DFT results

We ran r²SCAN on Ti on In's site in InAl3As4 (P-43m) (an ordered alloy) and found that its Bader charge of the Ti atom in charge state +1 is 1.58 e, its Bader charge of the Ti atom in charge state 0 is 1.47 e and its Bader charge of the Ti atom in charge state -1 is 1.26 e.